Computed values

Task: estimate the rev-vdW-DF2 result for ZnPb2WO5 (space group P3m1).
Answer: mass density 8.969 g/cc, mean distance to the closest neighbouring atom 2.130 Å, lattice parameter along the a axis 3.363 Å, length of lattice vector c 14.05 Å and mean distance between the tungsten site and the 6 closest atoms 2.064 Å

Task: estimate the PBE result for cubic TiS2 (space group Fd-3m) (+0.75% biaxial strain in the (001) plane).
Answer: mass density 3.119 g/cc, mean distance to the closest neighbouring atom 2.430 Å, minimum distance from Ti to its nearest neighbors 2.430 Å, longest Ti bond length in the first coordination shell 2.438 Å and strain perpendicular to the (001) plane -0.650 %
In the lab, unstrained TiS2 (C6, P-3m1) shows a density of 3.27 g/cm³.

Q: What does r2SCAN give for Mg2CrMoO8 (space group I-4m2) (remark: doubtful)?
A: The mass density is 3.792 g/cc, the mean distance to the closest neighbouring atom is 1.769 Å, the lattice parameter along the a axis is 6.683 Å, the length of lattice vector c is 6.365 Å and the mean distance between the magnesium site and the 8 closest atoms is 2.298 Å.

Q: What does LDA give for Zr₂SrBaO₆ (space group No. 123)?
A: The mass density is 6.013 g/cc, the mean distance to the closest neighbouring atom is 2.216 Å, the lattice parameter along the a axis is 4.112 Å, the length of lattice vector c is 8.222 Å and the mean distance between the zirconium site and the 6 closest atoms is 2.056 Å.